DFT results

Calculations on the 4H polytype of SiC (P6₃mc) in which thallium occupies 1.56% of the carbon sites (7.6×10²⁰ dopants per cm³) (neutral impurity under periodic boundary conditions, hexagonal-layer site surrounded by 4 Si, site-symmetry group 3m, cell held at the undoped r2SCAN lattice, without spin-orbit coupling) with TASK on r²SCAN geometries (remark: not checked against measurements; another form is close in energy, and other methods may prefer it) yield a calculated mean position of the majority-spin Tl p level in the band gap with respect to the valence band top of 1.46 eV, a calculated lower edge of the majority-spin Tl p in-gap level relative to the valence band maximum of 1.26 eV, a calculated top of the majority-spin Tl p level in the gap above the valence band edge of 1.78 eV, an occupied fraction of the majority-spin Tl p-derived defect level in the energy gap of 100 % and a Tl-projected weight of the majority-spin Tl p level within the bandgap of 32 %.